Ti-alloyed polar Pca2₁ Hf₀.₅Zr₀.₅O₂ with Ti on 12.5% of cation sites, (111) film at +2% biaxial strain, one quasi-random Hf14Zr14Ti4O64 cell, uniform polarization reversal through the tetragonal structure
functional: HSE06 on r²SCAN+rVV10 geometries
remark: not checked against measurements
switching barrier: 38.5 meV per formula unit

a parallel bilayer of MoS2 sliding from AbA BcB to AbA CaC stacking, at -2% biaxial strain, sites lettered from the bottom, anions in capitals
functional: optB86b-vdW
remark: not checked against measurements; this method probably binds layers somewhat too strongly
interlayer binding energy: 25.30 meV/Å²
sliding barrier: 14.10 meV per unit cell
sliding barrier per area: 1.696 meV/Å²